| crystal | case | method | remark | length of the hop over the barrier [Å] | largest net move of an atom of the glass in the hop over the barrier [Å] | barrier of that single hop from its shallower side (at coarser settings) [eV] | barrier of that single hop from its deeper side (at coarser settings) [eV] |
|---|---|---|---|---|---|---|---|
| low-density SiO₂ glass | one HF molecule, passing through a ring of 11 Si and 11 O at one periodic cell's bottleneck, centred 2.4 Å from the nearest atom of the undisturbed structure, closest contact 1.67 Å between H of the gas and O of the glass | r2SCAN+rVV10 | the glass is a bond-switching model; one of the path's saddles is unconfirmed, so the barrier may be too low | 4.2 | 0.1 | 0.19 | 0.24 |
| carbon-doped oxide (SiCOH) with two CH3 for every three Si (amorphous Si₂₇C₁₈O₄₅H₅₄ model) | one H2O molecule, in the limiting constriction of one cell, whose centre lies 1.61 Å from the nearest atom of the undistorted network, shortest contact 2.07 Å for H···O | r2SCAN+rVV10 | the glass is a bond-switching model; a lower path may be missing | 2.7 | 0.7 | 0.04 | 0.15 |